Q: What does r2SCAN+rVV10 shifted to the HSE06 gap give for AuCaSbSr in F-43m?
A: The long-wavelength refractive index is 5.04, the optical permittivity ε_opt is 25.4, the n(589 nm) is 3.61, the direct absorption onset at α = 1 μm⁻¹ is 0.72 eV, the theoretical absorption threshold measured from the band-gap energy is 0.01 eV and the direct absorption onset at α = 10 μm⁻¹ is 0.90 eV.

Task: estimate the r2SCAN result for Cu2Zn in Cmcm.
Answer: stiffness coefficient c44 37.5 GPa, stiffness coefficient c55 43.3 GPa and stiffness coefficient c66 42.4 GPa

Task: estimate the r2SCAN+rVV10 result for RbS4TlW in P21/m.
Answer: avg. Bader vol. (Rb) 26.6 Å3, avg. Bader vol. (Tl) 32.6 Å3, avg. Bader vol. (W) 15.0 Å3 and avg. Bader vol. (S) 33.2 Å3

Task: estimate the r2SCAN+rVV10 result for AsKMg in P4/nmm.
Answer: Pugh's ratio B/G 1.57, compressional wave velocity 4.52 km s⁻¹, transverse sound velocity 2.65 km s⁻¹, average sound velocity 2.94 km s⁻¹, Debye temperature θD 294 K and minimal lattice thermal conductivity (k_min) 0.62 W m⁻¹ K⁻¹

Task: estimate the r2SCAN result for FeGeHfRu in F-43m.
Answer: bandgap (r2SCAN, SOC not included) 0.30 eV

Q: What does r2SCAN+U give for Ra2Cu2Cm2Ti2O11 in P4/mmm?
A: The electric field gradient (EFG) Vzz at radium nuclei is 10.3 ×10²¹ V/m², the quadrupole asymmetry parameter for radium is 0.00, the electric field gradient (EFG) Vzz at copper nuclei is -9.12 ×10²¹ V/m², the quadrupole asymmetry parameter for copper is 0.01, the abs(CQ) for Cu is 48.5 MHz and the position of the highest-frequency peak in the copper NQR spectrum is 24.3 MHz.

Q: What does r2SCAN give for Al18Mg3V2 in Fd-3m?
A: The electric field gradient (EFG) Vzz at vanadium nuclei is -1.21 ×10²¹ V/m², the quadrupole asymmetry parameter for vanadium is 0.00, the abs(CQ) for V is 1.52 MHz and the position of the highest-frequency peak in the vanadium NQR spectrum is 0.326 MHz.

Task: estimate the r2SCAN result for NiRhPt in Cmcm.
Answer: reflectivity at 450 nm 69 %, reflectivity at 550 nm 72 %, reflectivity at 633 nm 73 % and reflectivity at 650 nm 74 %

Task: estimate the HSE06 result for Bi4CoFe3O12 in P1.
Answer: theoretical electronic band gap 2.63 eV

Task: estimate the r2SCAN result for MnTiW2 in P4/nmm.
Answer: N(EF) including spin-orbit coupling 0.48 per eV per atom and cohesive energy including spin-orbit coupling 5.77 eV atom⁻¹

Q: What does r2SCAN give for Al2B2O7Sr in R32?
A: The band-gap shift per unit pressure is 34.0 meV/GPa, the theoretical hydrostatic deformation potential of the gap (dE_g/dlnV) is -3.46 eV, the theoretical dE_g^dir/d ln V is -3.54 eV and the bulk modulus under hydrostatic loading is 102 GPa.

Task: estimate the r2SCAN result for Pd2Au8Sn in C2/m.
Answer: real permittivity ε′ at 633 nm -10 and imaginary permittivity ε″ at 633 nm 14

Task: estimate the r2SCAN+rVV10 result for Cl2GeLaY in P3m1.
Answer: mh* (ab plane) 1.0 m₀ and hole effective mass along [001] 19 m₀

Q: What does r2SCAN+rVV10 give for CaSe4Sn3 in Pm?
A: The stiffness coefficient c46 is 0.2 GPa.

Task: estimate the r2SCAN result for TaMoRhPt in Pmmm.
Answer: average interband ε₂ between 800 and 2500 nm 32

Task: estimate the r2SCAN result for CuS2Se3Y6 in C2/m.
Answer: ħω_p 2.43 eV, root mean square (RMS) electron velocity on the Fermi surface 3.82 ×10⁵ m/s, resistivity–mean free path product (ρλ) 34.7 ×10⁻¹⁶ Ω m², lowest Drude plasma frequency 2.35 eV, Drude plasma energy (maximum over directions) 2.50 eV and ρ0λ along the best axis 32.6 ×10⁻¹⁶ Ω m²

Q: What does r2SCAN give for V2Ru3Ga in P4/mmm?
A: The modulus of rigidity is 117 GPa, the E is 303 GPa, the Poisson's ratio is 0.30, the mass per unit volume is 9.83 g/cc, the bulk modulus under hydrostatic loading is 249 GPa and the universal elastic anisotropy index is 0.05.

Task: estimate the r2SCAN result for NbVMn2 in Fm-3m.
Answer: real permittivity ε′ at 633 nm 6.1 and imaginary permittivity ε″ at 633 nm 21

Task: estimate the r2SCAN+rVV10 shifted to the HSE06 gap result for C17H17ClN2O3 in P-1.
Answer: direct absorption onset at α = 1 μm⁻¹ 3.53 eV, theoretical absorption threshold measured from the band-gap energy 0.05 eV, direct absorption onset at α = 10 μm⁻¹ 4.13 eV, optical absorption coefficient for vertical transitions at a wavelength of 589 nm 0.00 per μm and ideal solar cell efficiency for a 0.5 μm thick absorber with direct absorption only 1.1 %

Task: estimate the r2SCAN shifted to the HSE06 gap result for O12Te3Tl2V in R-3m.
Answer: long-wavelength refractive index 2.07, optical permittivity ε_opt 4.29, n(589 nm) 2.16, long-wavelength Δn 0.133, birefringence (λ = 589 nm) 0.191 and direct absorption onset at α = 1 μm⁻¹ 2.67 eV

Task: estimate the r2SCAN+rVV10 result for C6H3OP in Pnma.
Answer: avg. Bader vol. (C) 17.7 Å3, avg. Bader vol. (H) 4.7 Å3, avg. Bader vol. (P) 4.0 Å3 and avg. Bader vol. (O) 19.2 Å3

Q: What does r2SCAN+rVV10 give for PuRb2S4Y in P2/m?
A: The ΔEf is -2.06 eV atom⁻¹.

Q: What does HSE06+SOC give for Ag2CdGeO4 in I-4?
A: The smallest eigenvalue of the electron effective-mass tensor is 0.27 m₀, the largest eigenvalue of the electron effective-mass tensor is 0.31 m₀, the electron density-of-states effective mass is 0.28 m₀, the Nc at 300 K is 3.7e+18 cm⁻³, the hole effective mass is 1.2 m₀ and the mh* in the lightest direction is 0.85 m₀.

Task: estimate the r2SCAN result for Ag3Ba2Pt in Fmmm.
Answer: average interband ε₂ between 800 and 2500 nm 14